First-principles data

* Ag8Al (C2/m): DFT-PBEsol Im(ñ) at 193 nm 1.387
* cubic double perovskite Sr<sub>2</sub>AlTaO<sub>6</sub>: DFT-PBEsol (remark: doubtful: two programs disagree under PBEsol) Im(ñ) at 193 nm 0.613
* Ag2 Hg1 S4 Si1 (Pmn2<sub>1</sub>): DFT-PBEsol Im(ñ) at 193 nm 1.660
* F3 P1 (Ama2): G0W0+BSE Im(ñ) at 193 nm 0.000
* Cd2 Mg2 S3 Se1 (R3m): DFT-PBEsol Im(ñ) at 193 nm 1.650
* MgBi2O6 (P42/mnm), +2% biaxial strain in the (001) plane: DFT-r2SCAN (remark: doubtful: two programs disagree under PBEsol) Im(ñ) at 193 nm 0.608
* F8 Nb1 Tl1 (Amm2): DFT-r2SCAN (remark: doubtful: two programs disagree under PBEsol) Im(ñ) at 193 nm 0.747
* Li8 O16 S1 Se3 (P2): DFT-PBEsol Im(ñ) at 193 nm 0.416
* Cs1 O8 Sb2 Ta1 (C2/m): DFT-PBEsol (remark: doubtful: two programs disagree under PBEsol) Im(ñ) at 193 nm 1.036
* CuHSe (Ama2): DFT-PBEsol Im(ñ) at 193 nm 1.774
* Ag1 Cd1 Cs1 Te2 (I-4m2): DFT-PBEsol Im(ñ) at 193 nm 1.971
* cubic KNbO<sub>3</sub>, uniaxial ε_[001] = +1%, ε<sub>⊥</sub> = 0: DFT-r2SCAN (remark: doubtful: two programs disagree under PBEsol) Im(ñ) at 193 nm 0.452